Computed values

Compound  Space group  Theory  Lowest optical-branch frequency at the BZ center (negative for an imaginary mode) [cm^-1]
Ge₂STeSe₂  Cm, no. 8  rVV10  55.14